First-principles data

ordered GeSe0.5Te0.5 (space group Cm), Cm ordering, 56% unlike pairs; DFT-PBEsol; formation energy from the elements -0.17 eV atom⁻¹
HfVO4 (space group Cmmm), +1.5% uniaxial strain along [001]; DFT-PBEsol; a-axis length 6.480 Å; length of lattice vector b 6.563 Å; lattice parameter c 3.127 Å; mass density 7.329 g cm⁻³; mean NN distance 1.952 Å; distance from vanadium to the closest atom in its first coordination shell 1.900 Å